DFT results

Q: What does r2SCAN+U give for Ba2NpMoO6 (space group I4/m)?
A: The density is 7.67 g/cm³ and the energy above competing phases is -4 meV/atom.